Computed values

When In₃As₂Sb [I4̄m2, #119] is calculated with MACE-MPA-0 (machine-learned potential), the polycrystalline shear modulus in the Voigt-Reuss-Hill approximation is 18.71 GPa, the E_Hill is 49.56 GPa, the elastic tensor component C11 is 78.28 GPa, the elastic tensor component C12 is 23.54 GPa, the elastic tensor component C13 is 39.88 GPa and the elastic tensor component C33 is 60.34 GPa.